With DFT (LDA), we obtain for the (100) surface of VO2(R) (9.1 Å slab) an E_vac − EF of 6.0 eV. In experiments on VO2 (P21/c), the work function is 4.81 eV. Calculations on B2 InPd (110) (11.5 Å slab) with DFT (PBEsol) yield an E_vac − EF of 4.6 eV. Calculations on NbTiN2 (11-20) (P3m1, trigonal) (9.6 Å slab) with DFT (PBE) yield an E_vac − EF of 3.5 eV. Calculations on Mo3RbTe3 (0001) (P63/m, hexagonal) (11.4 Å slab) with DFT (PBEsol) yield an E_vac − EF of 4.3 eV. Calculations on L10 NiPd (110) (9.4 Å slab) with r²SCAN+rVV10 yield an E_vac − EF of 5.0 eV. Calculations on Cr3S4-type Co3Se4 (001) (5.4 Å slab) with DFT (PBE) yield an E_vac − EF of 5.0 eV. Calculations on orthorhombic Cu2GeSe3 (100) (10.1 Å slab) with DFT (PBE) yield an E_vac − EF of 5.0 eV. With DFT (PBE), we obtain for a (110) slab of ordered InTe0.5Se0.5 (~9 Å thick ({100} of the parent cubic lattice), outermost In replaced by La) (remark: doubtful: the k-mesh, or the interpolation on it, may be too coarse) an E_vac − EF of 3.7 eV. With AM05, we obtain for iodine at the chlorine position (I_Cl) in a sheet of YCl (substituted fraction x = 1/18) (remark: doubtful) an E_vac − EF of 4.6 eV. With DFT (PBE), we obtain for W2Nb (010) (Fmmm, orthorhombic) (11.4 Å slab) an E_vac − EF of 4.6 eV. With DFT (PBEsol), we obtain for SnNiAg2 (100) (Pmn21, orthorhombic) (4.6 Å slab) an E_vac − EF of 4.4 eV. Calculations on the (11-20) surface of AlInN2 (R-3m) (9.2 Å film) with DFT (PBE) yield an E_vac − EF of 4.7 eV.